We ran DD-PBE0 on Si self-diffusion in bulk diamond-cubic Si (charge 0) (remark: not checked against measurements; not relaxed in its magnetic state) and found that its formation energy of the Si vacancy is 3.92 eV.